formula & symmetry & method & result \\
\hline
AgAuBr4 & C2/c & r2SCAN+rVV10 & density 6.24 g cm⁻³; decomposition energy ΔE_d (compound minus competing phases) -33 meV per atom; atomisation energy per atom 2.44 eV atom⁻¹ \\
Sc3Nb2Si4 & P21/c & r²SCAN & density 4.61 g cm⁻³; decomposition energy ΔE_d (compound minus competing phases) 38 meV per atom; atomisation energy per atom 5.67 eV atom⁻¹; D(E_F) 0.59 per eV per atom \\